| formula | system | functional | remark | result |
|---|---|---|---|---|
| RuCp2 adsorbed on Si(111), with one F on each top Si atom | coverage 0.87 per nm², intact | rev-vdW-DF2//r2SCAN+rVV10 | not checked against measurements; the gap nearly closes, so it's sensitive to the cell and method; an idealized termination | Ead (negative values indicate attraction to the surface) -0.37 eV |
| HBr adsorbed on fluorinated MgO(111), with 13.1 bridging F per nm² | coverage 1.09 per nm², intact | rev-vdW-DF2//r2SCAN+rVV10 | not checked against measurements | Ead (negative values indicate attraction to the surface) -0.12 eV |
| PH3 on 1 ML H-capped 4H-SiC(000-1) (one H atop each top C) | 1.02 intact molecules per nm² | r2SCAN+rVV10 | not checked against measurements | Ead (negative values indicate attraction to the surface) -0.15 eV |
| atomic I adsorbed on Al-terminated γ-TiAl(110) precovered with 17.5 Al per nm² | A = 1.37 nm² | optB88-vdW//rev-vdW-DF2 | the same calculation in rev-vdW-DF2 missed its lab check on clean surfaces | adsorption energy, with more negative values meaning stronger binding -2.99 eV; shift in adsorption energy vs. the clean surface (positive if weaker) -0.39 eV |
| AlEt3 adsorbed on bare wurtzite ZnO(10-10) | 0.75 intact molecules per nm² | RPBE-D3//r2SCAN+rVV10 | not checked against measurements; counts from the monomer, though the vapour can be largely dimers | Ead (negative values indicate attraction to the surface) -2.71 eV |
| Ti(N(CH3)2)2Cl2 adsorbed on Al-terminated Al3Ti(110) precovered with 8.6 Cl per nm² | A = 1.4 nm² | optB88-vdW//rev-vdW-DF2 | the same calculation in rev-vdW-DF2 missed its lab check on clean surfaces; the surface itself rearranges; may include a further rebuilding of the surface; the layer is metastable | adsorption energy, with more negative values meaning stronger binding -0.89 eV |
| HiPr-amd adsorbed on Al/Cu-terminated θ-CuAl2(101) | HiPr-amd: N,N'-diisopropylacetamidine | RPBE//rev-vdW-DF2 | the same calculation in rev-vdW-DF2 missed its lab check | adsorption energy, with more negative values meaning stronger binding -0.20 eV; ΔEf (vs. CH4(g), NH3(g), H2(g)) 8.05 eV |
| SiH3Cl adsorbate on RuSi(110) in the CsCl structure, terminated by both Ru and Si, carrying 7.2 preadsorbed Cl per nm² | A = 0.97 nm² | r2SCAN+rVV10//rev-vdW-DF2 | the same calculation in rev-vdW-DF2 missed its lab check on clean surfaces; the layer rearranges into a higher form than its reference, and a lower one may exist | adsorption energy, with more negative values meaning stronger binding -0.92 eV |
| TaF5 adsorbed on the Al-terminated Al3Ta(110) surface pre-covered by 15.1 F nm⁻² | A = 1.4 nm² | optB88-vdW//rev-vdW-DF2 | the same calculation in rev-vdW-DF2 missed its lab check on clean surfaces; the surface itself rearranges; the layer rearranges into a lower form than its reference; an adsorbed state may be short-lived; the layer has a lower arrangement that the search missed; the search may have missed a lower arrangement of the layer; may include a further rebuilding of the surface | adsorption energy, with more negative values meaning stronger binding -0.43 eV |
| Al(CH3CH(CH2)CH3)3 adsorbed on Al/Ni-terminated NiAl(110) precovered with 1.8 PF3 per nm² | A = 1.64 nm² | rev-vdW-DF2 | this method missed its lab check on clean surfaces; an adsorbed state may be short-lived | adsorption energy, with more negative values meaning stronger binding -1.48 eV |
| WF6 adsorbed on OH/H2O-terminated AlN(0001), 3 OH and 1 H2O per 4 top Al atoms | 1.00 intact molecules per nm² | HSE06-D3//r2SCAN+rVV10 | not checked against measurements; the slab has an unscreened polarization field; the surface is metastable, as it has a lower form; a bond of the surface opens | Ead (negative values indicate attraction to the surface) -1.78 eV |
| Ni(acac)2 adsorbed on Ni/Si-terminated NiSi(010) (axes b < a < c) | acac: acetylacetonate | r2SCAN+rVV10//rev-vdW-DF2 | the same calculation in rev-vdW-DF2 missed its lab check | adsorption energy, with more negative values meaning stronger binding -4.14 eV; ΔEf [Ni(s), CH4(g), H2O(g), H2(g) reference] 8.27 eV |
| Ru(PhEt)(chd) adsorbed on Ru(10-15) precovered with 1.2 PhEt per nm² | 1.69 nm² cell, PhEt: ethylbenzene, chd: 1,3-cyclohexadiene | r2SCAN+rVV10//rev-vdW-DF2 | the same calculation in rev-vdW-DF2 missed its lab check on clean surfaces; an adsorbate's ring lies on the surface, and has nearly left its metal | adsorption energy, with more negative values meaning stronger binding -5.85 eV |
| ZnEt2 adsorbed on fluorinated bixbyite Y2O3(111), with 9.3 F per nm² | 0.52 intact molecules per nm² | r2SCAN+rVV10 | not checked against measurements; one of several forms of this termination | Ead (negative values indicate attraction to the surface) -1.02 eV |
| InMe3 adsorbed on bare monoclinic ZrO2(001) | 0.93 intact molecules per nm² | RPBE-D3//r2SCAN+rVV10 | not checked against measurements; the surface is metastable, as it has a lower form | Ead (negative values indicate attraction to the surface) -1.05 eV |
| W(NtBu)2(NMe2)2 adsorbed on fluorinated rutile TiO2(110), with 5.2 terminal F and 5.2 bridging F per nm² | 0.65 intact molecules per nm² | rev-vdW-DF2//r2SCAN+rVV10 | not checked against measurements; its spin isn't that in which it was relaxed; the gap nearly closes, so it's sensitive to the cell and method; depends on the slab's thickness; the surface is metastable, as it has a lower form | Ead (negative values indicate attraction to the surface) -1.14 eV |
| SiH4 adsorbed on a Co/Si-terminated CoSi(100) slab already carrying 3.2 Me-amd per nm² | 1.56 nm² cell, Me-amd: N,N'-dimethylacetamidinate | rev-vdW-DF2 | this method missed its lab check on clean surfaces; it may split as it lands; the layer has a lower arrangement that the search missed | adsorption energy, with more negative values meaning stronger binding -0.87 eV |
| N2H4 adsorbed on the (211) face of rhodium after preadsorption of 1.7 C5H4CH3 groups per nm² | A = 1.78 nm² | r2SCAN+rVV10//rev-vdW-DF2 | the same calculation in rev-vdW-DF2 missed its lab check on clean surfaces; the layer has a lower arrangement that the search missed; the slab's lower magnetic state isn't used | adsorption energy, with more negative values meaning stronger binding -1.67 eV |
| EtSH adsorbed on GaAs(100)-(2×2), ending in As-S pairs | 0.78 intact molecules per nm² | r2SCAN+rVV10 | not checked against measurements | Ead (negative values indicate attraction to the surface) -0.62 eV |
| MeOH adsorbed on β-Si3N4(10-10) with 4.5 NH2 and 4.5 NH per nm² | 0.76 intact molecules per nm² | ωB97M-V//r2SCAN+rVV10 | not checked against measurements | Ead (negative values indicate attraction to the surface) -0.64 eV |
| Ti(CH3)2Cp2 adsorbed on Si/Ti-terminated C54-TiSi2(131) (axes a < b < c) | - | optB88-vdW//rev-vdW-DF2 | the same calculation in rev-vdW-DF2 missed its lab check | adsorption energy, with more negative values meaning stronger binding -1.94 eV; E_form (ref. Ti(s), CH4(g), H2(g)) 9.33 eV |
| MoF6 adsorbed on GaN(0001), with OH on three in four of the top Ga atoms and H2O on the rest | coverage 0.95 per nm², intact | RPBE-D3//r2SCAN+rVV10 | not checked against measurements; partly dissociated, with a bond stretched by over 18%; the slab has an unscreened polarization field; the surface is metastable, as it has a lower form; at best metastable, as a reacted form is lower in r2SCAN+rVV10; a bond of the surface opens | Ead (negative values indicate attraction to the surface) -0.50 eV |
| Si3H8 adsorbed on Si-terminated CoSi2(111) precovered with 9.0 Cl per nm² | 1.12 nm² cell | r2SCAN+rVV10//rev-vdW-DF2 | the same calculation in rev-vdW-DF2 missed its lab check on clean surfaces; the surface itself rearranges; may include a further rebuilding of the surface | adsorption energy, with more negative values meaning stronger binding -0.36 eV; shift in adsorption energy vs. the clean surface (positive if weaker) 0.13 eV |
| ethanol vapor adsorbed on unpassivated Nb(110) | 0.81 intact molecules per nm² | r2SCAN+rVV10 | this method missed its lab check; at best metastable, as a reacted form is lower in r2SCAN+rVV10 | Ead (negative values indicate attraction to the surface) -1.16 eV |
| Sc(N(CH3)2)3 adsorbed on Al/Sc-terminated Al3Sc(111) precovered with 10.3 H per nm² | 2.03 nm² cell | rev-vdW-DF2 | this method missed its lab check on clean surfaces; the surface itself rearranges | adsorption energy, with more negative values meaning stronger binding -2.14 eV; shift in adsorption energy vs. the clean surface (positive if weaker) 0.62 eV |
| CO adsorbate on the Si/Ti-terminated Ti5Si3(0001) facet | - | RPBE//rev-vdW-DF2 | the same calculation in rev-vdW-DF2 missed its lab check; the program warned about an electronic state | adsorption energy, with more negative values meaning stronger binding -1.80 eV; ΔEf (vs. CH4(g), H2O(g), H2(g)) 0.92 eV |
| atomic F adsorbed on Si-terminated tetragonal WSi2(112) precovered with 14.5 Si per nm² | 1.24 nm² cell | rev-vdW-DF2 | this method missed its lab check on clean surfaces; the surface itself rearranges; the search may have missed a lower arrangement of the layer | adsorption energy, with more negative values meaning stronger binding -5.62 eV; shift in adsorption energy vs. the clean surface (positive if weaker) 0.04 eV |
| CH2CHNCH2 adsorbed on Al-terminated Ni2Al3(10-11) | - | RPBE//rev-vdW-DF2 | the same calculation in rev-vdW-DF2 missed its lab check | adsorption energy, with more negative values meaning stronger binding -2.33 eV; ΔEf (vs. CH4(g), NH3(g), H2(g)) 2.99 eV |
| acetylacetone (enol) adsorbed on bare rutile GeO2(110) | 0.93 intact molecules per nm² | RPBE-D3//r2SCAN+rVV10 | depends on the slab's thickness; at best metastable, as a reacted form is lower in r2SCAN+rVV10 | Ead (negative values indicate attraction to the surface) -1.20 eV |
| EtSH adsorbed on Pt(111), with a quarter layer of O in fcc hollows (2×2) | 0.94 intact molecules per nm² | vdW-DF2 | not checked against measurements | Ead (negative values indicate attraction to the surface) -1.02 eV |
| Co(CO)3(NO) adsorbed on (110)-oriented, Al/Co-terminated CoAl after predeposition of 14.3 Al atoms per nm² | A = 0.91 nm² | r2SCAN+rVV10//rev-vdW-DF2 | the same calculation in rev-vdW-DF2 missed its lab check on clean surfaces; the surface itself rearranges; the layer rearranges into a lower form than its reference; an adsorbed state may be short-lived; the slab's lower magnetic state isn't used | adsorption energy, with more negative values meaning stronger binding -3.17 eV; shift in adsorption energy vs. the clean surface (positive if weaker) 0.03 eV |
| CH4 on Co(0001)-(1×1)-H with H in fcc hollow sites | 1.19 intact molecules per nm² | r2SCAN+rVV10 in VASP | not checked against measurements | Ead (negative values indicate attraction to the surface) -0.15 eV |